According to r2SCAN, HoAgRb2F6 (P4/mcc) has a total magnetic moment per atom of 0.4 μ_B/atom. Experimentally, Mn2RuGa (C1b, F-43m) has a saturation moment per atom of 0.1 μB (cubic film). At the r2SCAN level, Mn2RuGa (P4/mmm) (at 2 GPa) shows a total magnetic moment per atom of 0.0 μ_B/atom. At the PBEsol level, NiPdCo2Fe6 (P4mm) shows a total magnetic moment per atom of 2.1 μ_B/atom. At the HSE06 level, AgNdSeTe (R-3m) shows a total magnetic moment per atom of 0.8 μ_B/atom.